Calculated properties

We ran DFT-r2SCAN on Nb$_3$MoMn$_8$ (space group P1, no. 1) and found that its convex hull distance ΔE$_{hull}$ is 47 meV per atom.
We ran r2SCAN+rVV10 on La$_3$AuO (space group Cmcm, no. 63) and found that its net magnetic moment μ is 0.00 μB per atom.
We ran DD-RSH-CAM on Cr replacing Si in KSi$_2$P$_3$ (space group C2/c, no. 15) (8f site, fractional coordinates 0.22, 0.44, 0.63) (remark: further charges may be stable) and found that its transition level ε(+/0) measured from the VBM is 0.35 eV, its transition level ε(+/0) measured down from the CBM is 1.55 eV, its transition level ε(0/−) measured from the VBM is 1.03 eV and its transition level ε(0/−) measured down from the CBM is 0.87 eV.
We ran r2SCAN+U on KHg$_2$Np$_3$Cl$_{12}$ (space group C2/m, no. 12) and found that its V$_{zz}$(Hg) is -4.73 ×10²¹ V/m² and its asymmetry parameter η of the Hg EFG tensor is 0.05.
We ran DFT-r2SCAN on Y$_4$Co (space group Fdd2, no. 43) and found that its V$_{zz}$(Co) is -1.34 ×10²¹ V/m², its asymmetry parameter η of the Co EFG tensor is 0.80, its absolute value of the nuclear quadrupole coupling constant of cobalt is 13.6 MHz and its Co NQR frequency ν$_{NQR}$ (highest line) is 2.72 MHz.
When C$_{14}$H$_{16}$O$_3$ (space group P2$_1$/m, no. 11) is calculated with r2SCAN+rVV10 shifted to the HSE06 gap, the theoretical energy difference ΔE (absorption onset minus band gap) is 0.08 eV and the theoretical maximum power conversion efficiency of a 0.5 μm thick solar cell from direct absorption is 4.8 %.
We ran r2SCAN with HSE06 band edges on Al on Ge's site in Ge(SeO3)2 (space group Pa-3) (in the growth that favours it most) and found that its defect formation enthalpy with the Fermi energy at midgap is 0.17 eV.
When a Mo-on-Y antisite in Y$_2$MoO$_3$(SeO$_3$)$_3$ (space group P-1, no. 2) (Wyckoff position 2i (0.2, 0.18, 0.17), at the chemical potential limit that most favours the defect) is calculated with r2SCAN with HSE06 band edges, the E$_f$(q = +1, E$_F$ = E$_{VBM}$) is 0.54 eV.